Simulation summary

crystal & symmetry & system & method & remark & result \\
\hline
Co & Fm-3m & step along [011] on the (100) surface, unreconstructed, one layer high, from the vicinal (3 -1 1) surface with terraces 3.7 Å wide & LDA on rescaled PBEsol geometries & such dipoles came out smaller than the few measured ones & electric dipole moment of one repeat length of step (positive for work function change ΔΦ < 0) 0.061 D \\
monoclinic HfO2 & P21/c & N on O's site next to Ta on Hf's site, on the O site with 3 Hf neighbours at a mean 2.08 Å, net spin 1 μB at charge +3 and 0 μB at charge +2, in a metastable form at charge +2 & HISS & one charge is never the lowest (negative U); the pair isn't bound at some charges; such barriers missed their lab check, and real ones can be far lower & classical barrier to electron trapping by the defect in charge state +3, from configuration-coordinate curves 1.76 eV; Marcus-theory energy barrier to electron capture, initial charge +3 1.40 eV \\
gaseous SiMe2(nBu) & - & name: butyldimethylsilicon & binary-encounter-Bethe (BEB) theory on G0W0 levels//ωB97X-D3(BJ) & not checked against measurements & ⟨σ$_{ion}$ v⟩ for Maxwellian electrons at kT_e = 2 eV 8.1e-16 m³/s; ⟨σ$_{ion}$ v⟩ for Maxwellian electrons at kT_e = 3 eV 5.4e-15 m³/s; ⟨σ$_{ion}$ v⟩ for Maxwellian electrons at kT_e = 5 eV 3.3e-14 m³/s; ⟨σ$_{ion}$ v⟩ for Maxwellian electrons at kT_e = 10 eV 1.6e-13 m³/s \\
reaction SiH4* + Cl* → SiH3* + HCl* on Ni-terminated δ-Ni2Si(100) (axes b < a < c) precovered with 5.7 Cl per nm² & - & 1.05 nm² cell & optB88-vdW//rev-vdW-DF2 & the same calculation in rev-vdW-DF2 missed its lab check on clean surfaces' barriers; the barrier may be too high, as the path starts above the reactants' lowest state & E$_{a}$ relative to separately adsorbed reactants 1.57 eV; difference in gas-referenced transition-state energy between the covered and clean surfaces (covered − clean) 1.09 eV \\
amorphous In-Ga-Zn oxide (In:Ga:Zn = 1:2:1) & - & O atom (of a hydroxyl; neighbours In at 2.26 Å (which has 6 O), Zn at 2.34 Å (5 O), Zn at 2.42 Å (5 O), In at 2.64 Å (6 O); H at 0.968 Å; 0.97 Å from the defect) at interstitial H (charge -1; as a hydroxyl; nearest metals In at 2.5 Å, Zn at 2.6 Å, In at 2.7 Å, In at 2.7 Å and Zn at 2.8 Å) & LAK ΔSCF on r²SCAN geometries & a learned potential made the glass; it may ionize in a larger cell; metals trap two of the electrons, and in HSE06 such forms are almost never as stable as charge +1; includes a lasting rearrangement of the glass; without the cell's charged background, about 0.2 eV higher per unit of positive charge & oxygen 1s core-level binding energy minus its mean value in the film without defects 0.11 eV \\
P21/c ZrO$_{2}$ with 12.5% of the cations replaced by Eu, charge-balanced by O vacancies at 3.12% site concentration & - & stress-free, one quasi-random Zr28Eu4O62 cell & r²SCAN+rVV10 & not checked against measurements & pseudocubic lattice parameter, shortest axis 5.186 Å; intermediate-length cell edge in the pseudocubic setting 5.254 Å; longest pseudocubic lattice parameter 5.336 Å \\
[Ag(C$_{2}$H$_{4}$NO$_{2}$)$_{2}$]- (solvent: water) & - & distorted T-shaped, singlet, ligand bound by 2 amine N and 1 carboxyl O; ligand, in any protonation state: glycinate & B3LYP-D4/C-PCM with no outer waters & - & bond distance d(N–H) for the H with the most positive atomic charge 1.023 Å; zero-point energy 363.8 kJ/mol; number of atoms coordinated to Ag 3 \\
one N atom on free-standing graphene with a 21.8° tilt boundary of pentagons and heptagons & - & at the transition state for passing through & r²SCAN+rVV10 & bonds of the sheet break open & perpendicular distance to the sheet mid-plane 0.12 Å; net atomic charge of N from Bader analysis -1.48 e; local moment of N in the PAW sphere 0.13 μB; smallest separation between the guest nitrogen and any carbon atom of the host sheet 1.27 Å; largest shift in position of a sheet atom 1.08 Å; sheet distortion energy ΔE$_{dist}$ 4.54 eV \\